First-principles data

According to SCAN+rVV10, the (11-20) surface of SrLaAsS (R3m) (6.5 Å film) has an electron affinity (EA) of 2.94 eV.
According to GGA-PBEsol, tetragonal Ni4Al (I4/m) has a lowest ω_opt(Γ) (< 0 if imaginary) of 191.8 1/cm.
At the LDA level, N substituting for O (site 6 of 6) in Sr2H3B5O11 (C2) (1 in 22) (remark: doubtful: it includes the strain energy of another functional's geometry) shows a ΔE_sub of 5.34 eV.
According to r²SCAN, a neutral Mn-on-Co antisite in tetragonal Mn3Co4Al (I4/mmm) (32-atom cell) (remark: doubtful: the result may have an error that comes from the set-up or the analysis) has an average outward displacement of the defect's nearest neighbors of 0.036 Å.
At the r2SCAN-L level, the (010) surface of CoRhAs2 (P21/m) (5.3 Å film) shows a work function Φ of 4.85 eV.
At the GGA-PBEsol level, monoclinic Nb2V2C3 (C2/m) (remark: without LO-TO splitting) shows a highest optical phonon frequency at Γ of 721 1/cm.
At the HSE12s level, the (010) facet of orthorhombic Ge3Si (Pmm2) (6.5 Å film, hydrogen-capped) shows a calculated energy gap of 1.47 eV.
At the HSE06+D3(BJ) level, trigonal Zr2SeTe3 (P-3m1) (remark: doubtful: it includes the strain energy of another functional's geometry) shows a heat of formation of -1.14 eV/atom.
At the PET-OMAD-S+D3(BJ) (machine-learned potential) level, monoclinic RhTeBr (C2/m) (remark: doubtful: it relaxed to a cell whose proportions differ from the given one's by over 8%; without LO-TO splitting) shows a highest optical phonon frequency at Γ of 253 1/cm.
At the r2SCAN+rVV10 level, the (100) facet of orthorhombic VNi3 (Pmmn) (6.1 Å film) shows a surface energy γ of 2.76 J m⁻².
At the r²SCAN level, a P substitutional on O (site 3 of 4) in monoclinic Ba2VO4 (P21/c) (1 in 16) shows a calculated widest gap in the density of states around EF of 1.871 eV and a calculated energy gap between occupied and unoccupied states of 0.314 eV.
According to r²SCAN, the (10-10) surface of Hg (P63/mmc) (11.0 Å film) has a calculated energy gap of 0.00 eV. In experiments on bulk Hg (solid), the band gap is 0 eV (a metal, no gap).
According to GGA-PBEsol, a Sc substitutional on Pt in tetragonal PtS (platinum monosulfide) (P42/mmc) (1 in 16) has a ΔE_sub of -2.29 eV.
At the HSE06 level, the (110) facet of tetragonal RbK2H2F (I4/mmm) (11.2 Å film) shows an electron affinity (EA) of 0.60 eV.
According to r²SCAN, the (110) facet of orthorhombic SrFe2ZrO6 (Pmn21) (8.8 Å film) (remark: not the ground state) has a maximum local spin moment of 3.978 μ_B.
At the GGA-PBEsol level, the (100) surface of Gd2Au2Sn (P4/mbm) (3.9 Å film) shows a spin polarization near the Fermi level of -41.99 % and a maximum local spin moment of 6.967 μ_B.